Crystal	Case	Theory	Remark	⁷¹Ga QCC (C_Q) [MHz]
low-density non-crystalline InGaZnO$_{4}$ (mass density 5.24 g/cm³)	Ga atom (bonded to 4 O; 3.04 Å from the defect) at an O vacancy (charge +2; the missing O was bonded to 1 In, 1 Ga and 1 Zn; nearest metals Zn at 2.2 Å, Ga at 3.0 Å, Zn at 3.4 Å, In at 3.4 Å and Zn at 3.4 Å)	LAK on r2SCAN geometries	such values missed their lab check; a learned potential made the glass; the structure isn't a minimum in HSE06; includes a lasting rearrangement of the glass	23.7